{"compound": "Mo", "space_group": "Im-3m", "system": "-0.8% biaxial strain in the (110) plane", "method": "PBEsol+DMFT", "long-time d-shell moment in the paramagnet (maximum over sites) [μB]": 0.056, "largest instantaneous d-shell moment m_inst [μB]": 1.745, "mass enhancement m*/m": 1.101}
{"compound": "monoclinic Ca2NiPtGa", "space_group": "Cm", "method": "PBEsol+DMFT", "long-time d-shell moment in the paramagnet (maximum over sites) [μB]": 0.037, "largest instantaneous d-shell moment m_inst [μB]": 0.931, "mass enhancement m*/m": 1.087}
{"compound": "Ti3Pt3GeSi2", "space_group": "Imm2", "method": "PBEsol+DMFT", "long-time d-shell moment in the paramagnet (maximum over sites) [μB]": 0.062, "largest instantaneous d-shell moment m_inst [μB]": 1.574}
{"compound": "tetragonal Ti2Si", "space_group": "I4/mcm", "method": "PBEsol+DMFT", "long-time d-shell moment in the paramagnet (maximum over sites) [μB]": 0.078, "largest instantaneous d-shell moment m_inst [μB]": 1.645, "mass enhancement m*/m": 1.169}
{"compound": "tetragonal NbFePt2", "space_group": "P4/mmm", "system": "on the lattice of NbZnPt2", "method": "PBEsol+DMFT", "long-time d-shell moment in the paramagnet (maximum over sites) [μB]": 1.460, "largest instantaneous d-shell moment m_inst [μB]": 2.250, "mass enhancement m*/m": 2.733}
{"compound": "Hf2V4CN5", "space_group": "P3m1", "method": "PBEsol+DMFT", "long-time d-shell moment in the paramagnet (maximum over sites) [μB]": 0.733, "largest instantaneous d-shell moment m_inst [μB]": 1.907, "mass enhancement m*/m": 1.613}
{"compound": "monoclinic ZnMoS4", "space_group": "P2/c", "method": "PBEsol+DMFT", "long-time d-shell moment in the paramagnet (maximum over sites) [μB]": 0.020, "largest instantaneous d-shell moment m_inst [μB]": 1.748, "mass enhancement m*/m": 1.065}
{"compound": "tetragonal ZrNi2Si2", "space_group": "I4/mmm", "system": "at 10 GPa", "method": "PBEsol+DMFT", "long-time d-shell moment in the paramagnet (maximum over sites) [μB]": 0.053, "largest instantaneous d-shell moment m_inst [μB]": 0.958, "mass enhancement m*/m": 1.134}
{"compound": "tetragonal V2CO", "space_group": "I41/amd", "method": "PBEsol+DMFT", "long-time d-shell moment in the paramagnet (maximum over sites) [μB]": 0.463, "largest instantaneous d-shell moment m_inst [μB]": 1.814, "mass enhancement m*/m": 1.660}
{"compound": "tetragonal Ba2MnZn2P2O2", "space_group": "I4/mmm", "method": "PBEsol+DMFT", "long-time d-shell moment in the paramagnet (maximum over sites) [μB]": 4.684, "largest instantaneous d-shell moment m_inst [μB]": 4.715}
{"compound": "tetragonal MnFe2Al3", "space_group": "P4/mmm", "method": "PBEsol+DMFT", "long-time d-shell moment in the paramagnet (maximum over sites) [μB]": 2.156, "largest instantaneous d-shell moment m_inst [μB]": 2.676}
{"compound": "orthorhombic Ca2RhNiZn", "space_group": "Imm2", "method": "PBEsol+DMFT", "long-time d-shell moment in the paramagnet (maximum over sites) [μB]": 0.072, "largest instantaneous d-shell moment m_inst [μB]": 0.947, "mass enhancement m*/m": 1.158}
{"compound": "half-Heusler ZrRhBi", "method": "PBEsol+DMFT", "long-time d-shell moment in the paramagnet (maximum over sites) [μB]": 0.035, "largest instantaneous d-shell moment m_inst [μB]": 1.162}
{"compound": "GeCu2O4", "space_group": "Fddd", "system": "-1% biaxial strain in the (110) plane", "method": "PBEsol+DMFT", "long-time d-shell moment in the paramagnet (maximum over sites) [μB]": 0.856, "largest instantaneous d-shell moment m_inst [μB]": 0.939}
{"compound": "tetragonal Ta2CrIr", "space_group": "P4/mmm", "method": "PBEsol+DMFT", "long-time d-shell moment in the paramagnet (maximum over sites) [μB]": 0.091, "largest instantaneous d-shell moment m_inst [μB]": 1.738, "mass enhancement m*/m": 1.030}
{"compound": "tetragonal RuPt3", "space_group": "P4/mmm", "method": "PBEsol+DMFT", "long-time d-shell moment in the paramagnet (maximum over sites) [μB]": 0.268, "largest instantaneous d-shell moment m_inst [μB]": 1.603, "mass enhancement m*/m": 1.109}
{"compound": "trigonal Cs2BaMnBr6", "space_group": "P-3m1", "method": "PBEsol+DMFT", "long-time d-shell moment in the paramagnet (maximum over sites) [μB]": 4.878, "largest instantaneous d-shell moment m_inst [μB]": 4.890}
{"compound": "tetragonal Sr2TiNbO6", "space_group": "I4/m", "system": "on the lattice of Sr2AlNbO6", "method": "PBEsol+DMFT", "long-time d-shell moment in the paramagnet (maximum over sites) [μB]": 0.145, "largest instantaneous d-shell moment m_inst [μB]": 1.434, "mass enhancement m*/m": 1.201}
{"compound": "orthorhombic MgScTiCSn", "space_group": "Pmmm", "method": "PBEsol+DMFT", "long-time d-shell moment in the paramagnet (maximum over sites) [μB]": 0.335, "largest instantaneous d-shell moment m_inst [μB]": 1.627, "mass enhancement m*/m": 1.294}
{"compound": "tetragonal TiSiC2", "space_group": "P-4m2", "system": "+1% uniaxial strain along [001]", "method": "PBEsol+DMFT", "long-time d-shell moment in the paramagnet (maximum over sites) [μB]": 0.000, "largest instantaneous d-shell moment m_inst [μB]": 1.461}
{"compound": "tetragonal Ti2CO", "space_group": "I41/amd", "method": "PBEsol+DMFT", "long-time d-shell moment in the paramagnet (maximum over sites) [μB]": 0.079, "largest instantaneous d-shell moment m_inst [μB]": 1.503, "mass enhancement m*/m": 1.185}
{"compound": "ZrNbAlC", "space_group": "P-6m2", "method": "PBEsol+DMFT", "long-time d-shell moment in the paramagnet (maximum over sites) [μB]": 0.037, "largest instantaneous d-shell moment m_inst [μB]": 1.694, "mass enhancement m*/m": 1.029}